First-principles data

[r²SCAN+U] La₂MgMoO₆ (space group P1̄): bulk modulus = 152 GPa
[r²SCAN] LaMgNiAl (space group Amm2): bulk modulus = 66 GPa